Computed values

Q: What does PBEsol give for hexagonal Na3 P2 Sb1 Sr3 [P-62m]?
A: The average volume per atom is 26.7 A^3/atom.